{"formula": "magnesium-doped ZrO2, monoclinic P21/c polymorph, 6.25% cation-site substitution, 3.12% of O sites vacant as compensation", "case": "clamped to the polar phase's (001) plane at +2% biaxial strain, in its own lowest orientation, one quasi-random Zr30Mg2O62 cell", "xc": "r2SCAN+rVV10", "remark": "not checked against measurements", "average clamped static dielectric constant": 18.8, "out-of-plane static dielectric constant at constant strain, long and twofold axes lying in the film plane": 20.5, "average high-frequency dielectric constant ε∞": 4.72, "smallest principal component of the clamped static dielectric tensor": 16.4, "intermediate principal static dielectric constant at constant strain": 19.5, "largest eigenvalue of the static dielectric tensor at fixed strain": 20.5}
{"formula": "t-Hf0.5Zr0.5O2:Gd (P42/nmc) with 18.8% Gd on the cation sublattice and 4.69% charge-compensating V_O on the O sublattice", "case": "stress-free, one quasi-random Hf13Zr13Gd6O61 cell", "xc": "DFT-LDA", "remark": "the same calculation in r2SCAN+rVV10 missed its lab check; the tetragonal cell is distorted, and is tetragonal only on average; nearer to cubic than to tetragonal", "average clamped static dielectric constant": 29.1, "smallest principal component of the clamped static dielectric tensor": 26.5, "intermediate principal static dielectric constant at constant strain": 28.1, "largest eigenvalue of the static dielectric tensor at fixed strain": 32.9}
{"formula": "tetragonal (P42/nmc) ZrO2 with Al on 12.5% of the cation sites and compensating vacancies on 3.12% of the O sites, with the dopants filling adjacent cation planes in turn, normal to the polar phase's b axis", "case": "stress-free, Zr28Al4O62 cell", "xc": "r2SCAN+rVV10", "remark": "this method missed its lab check", "average clamped static dielectric constant": 35.1, "smallest principal component of the clamped static dielectric tensor": 22.8, "intermediate principal static dielectric constant at constant strain": 37.8, "largest eigenvalue of the static dielectric tensor at fixed strain": 44.7}
{"formula": "P42/nmc-phase Hf0.25Zr0.75O2 with 1.56% O-site vacancies left uncompensated", "case": "stress-free, one quasi-random Zr24Hf8O63 cell", "xc": "DFT (PBEsol)", "remark": "the same calculation in r2SCAN+rVV10 missed its lab check", "average clamped static dielectric constant": 57.8, "smallest principal component of the clamped static dielectric tensor": 19.4, "intermediate principal static dielectric constant at constant strain": 74.2, "largest eigenvalue of the static dielectric tensor at fixed strain": 79.9}